DFT results

According to LDA, Si2STeSe2 [Cm] has an excess enthalpy over a mechanical mixture of Cm Si2SSe3 and Cm Si2STe3 of 11.03 meV/atom.